## Ca5Sr in C2/m, (100) surface, 9.7 Å slab
PBEsol results
electronic DOS in a window of about ±0.2 eV centered on the Fermi energy: 0.929 states/eV per atom

## Co2PdPt in Pmmm, (110) surface, 8.7 Å slab
r2SCAN+rVV10 results
electronic DOS in a window of about ±0.2 eV centered on the Fermi energy: 0.896 states/eV per atom
spin polarization ratio near the Fermi energy: -68.16 %
highest spin moment of any atom: 2.212 μB